| Compound | System | Functional | Remark | Result |
|---|---|---|---|---|
| gaseous SnH2Et2⁻ | doublet, anion of: diethyldihydridotin | ωB97X-D3(BJ) | the ion is at best metastable | zero-point energy 3.766 eV |
| gaseous GaMe(NMe3) | name: methyl(trimethylamine)gallium | ωB97X-D3(BJ) | - | zero-point energy 4.282 eV |
| gaseous InCl2Br⁺ | doublet, cation of: bromodichloroindium | ωB97X-D3(BJ) | - | zero-point energy 0.080 eV |
| gaseous Si2Br6⁻ | doublet, anion of: hexabromodisilane | ωB97X-D3(BJ) | - | zero-point energy 0.218 eV; lowest harmonic vibrational wavenumber 8 cm^-1; highest harmonic frequency ω_max 498 cm^-1 |
| gaseous MoF5Cl⁻ | doublet, anion of: chloropentafluoromolybdenum | ωB97X-D3(BJ) | - | zero-point energy 0.322 eV; lowest harmonic vibrational wavenumber 98 cm^-1; highest harmonic frequency ω_max 684 cm^-1 |
| gaseous SiH3 | name: silyl radical | ωB97X-D3(BJ) | - | zero-point energy 0.584 eV |
| gaseous Mo(NtBu)2(NH2)⁺ | singlet, cation of: amidobis(tert-butylimido)molybdenum | ωB97X-D3(BJ) | - | zero-point energy 7.678 eV |
| gaseous SF4⁺ | doublet, cation of: sulfur tetrafluoride | ωB97X-D3(BJ) | - | zero-point energy 0.347 eV; lowest harmonic vibrational wavenumber 267 cm^-1; highest harmonic frequency ω_max 1043 cm^-1 |
| gaseous SbCl4⁺ | singlet, cation of: antimony tetrachloride | ωB97X-D3(BJ) | - | zero-point energy 0.153 eV; lowest harmonic vibrational wavenumber 110 cm^-1; highest harmonic frequency ω_max 471 cm^-1 |
| gaseous Rh(Me-amd)2⁺ | singlet, cation of: bis(N,N'-dimethylacetamidinato)rhodium | ωB97X-D3(BJ) | a ground state's spin is unsure | zero-point energy 7.186 eV |
| gaseous HSO2⁻ | singlet, anion of: hydridodioxosulfur | ωB97X-D3(BJ) | - | zero-point energy 0.426 eV |
| gaseous Al(NEtMe)2 | name: bis(ethylmethylamido)aluminium | ωB97X-D3(BJ) | - | zero-point energy 6.064 eV |
| gaseous GaF3(C2H4)⁺ | doublet, in loosely held pieces, cation of: (ethylene)trifluorogallium | ωB97X-D3(BJ) | - | zero-point energy 1.591 eV |
| gaseous Se(vinyl)Cl⁻ | doublet, anion of: chloro(vinyl)selenium | ωB97X-D3(BJ) | - | zero-point energy 1.158 eV; lowest harmonic vibrational wavenumber 61 cm^-1; highest harmonic frequency ω_max 3218 cm^-1 |
| gaseous GaMe2(AsH3)⁻ | singlet, anion of: (arsine)dimethylgallium | ωB97X-D3(BJ) | - | zero-point energy 2.500 eV |
| gaseous Mo(CO)3(CNMe)⁺ | doublet, cation of: tricarbonyl(methyl isocyanide)molybdenum | ωB97X-D3(BJ) | - | zero-point energy 1.975 eV |
| gaseous GeH2(OH)⁻ | singlet, anion of: dihydrido(hydroxo)germanium | ωB97X-D3(BJ) | - | zero-point energy 0.702 eV; lowest harmonic vibrational wavenumber 298 cm^-1; highest harmonic frequency ω_max 3899 cm^-1 |
| gaseous TaI2⁻ | triplet, anion of: tantalum diiodide | ωB97X-D3(BJ) | a ground state's spin is unsure | zero-point energy 0.027 eV |
| gaseous TaOF2 | name: difluorooxotantalum | ωB97X-D3(BJ) | - | zero-point energy 0.175 eV |
| gaseous SiHFI2 | name: fluorodiiodosilane | ωB97X-D3(BJ) | - | zero-point energy 0.379 eV; lowest harmonic vibrational wavenumber 86 cm^-1; highest harmonic frequency ω_max 2316 cm^-1 |
| gaseous BS⁺ | triplet, cation of: boron monosulfide | ωB97X-D3(BJ) | - | zero-point energy 0.062 eV; harmonic wave number ν̃_harm 998 cm^-1 |
| gaseous Sn(tBu)(NMe2)3 | name: (tert-butyl)tris(dimethylamido)tin | ωB97X-D3(BJ) | - | zero-point energy 10.028 eV |
| gaseous GeF2Br2⁻ | doublet, anion of: dibromodifluorogermane | ωB97X-D3(BJ) | - | zero-point energy 0.149 eV; lowest harmonic vibrational wavenumber 62 cm^-1; highest harmonic frequency ω_max 641 cm^-1 |
| gaseous guan⁺ | singlet, rearranged, cation of: the neutral radical of the N,N'-diisopropyl-2-dimethylamidoguanidinato ligand | ωB97X-D3(BJ) | - | zero-point energy 7.924 eV |
| gaseous TiO | name: titanium monoxide | ωB97X-D3(BJ) | - | zero-point energy 0.068 eV; harmonic wave number ν̃_harm 1090 cm^-1 |
| gaseous Ir(thd)(CO)2⁺ | doublet, cation of: dicarbonyl(2,2,6,6-tetramethyl-3,5-heptanedionato)iridium | ωB97X-D3(BJ) | - | zero-point energy 8.239 eV |
| gaseous C6H5F⁺ | doublet, cation of: fluorobenzene | ωB97X-D3(BJ) | - | zero-point energy 2.511 eV |
| gaseous WO2F⁻ | singlet, anion of: fluorodioxotungsten | ωB97X-D3(BJ) | - | zero-point energy 0.198 eV |
| gaseous iPr-fmd⁺ | singlet, rearranged, cation of: the neutral radical of the N,N'-diisopropylformamidinato ligand | ωB97X-D3(BJ) | - | zero-point energy 5.916 eV |
| gaseous SrS⁺ | doublet, cation of: strontium monosulfide | ωB97X-D3(BJ) | - | zero-point energy 0.023 eV; harmonic wave number ν̃_harm 366 cm^-1 |
| gaseous Ru(PhEt)(cod)⁺ | doublet, cation of: (1,5-cyclooctadiene)(ethylbenzene)ruthenium | ωB97X-D3(BJ) | - | zero-point energy 9.425 eV |
| gaseous Ga(dmae) | name: (2-dimethylaminoethoxo)gallium | ωB97X-D3(BJ) | - | zero-point energy 3.950 eV |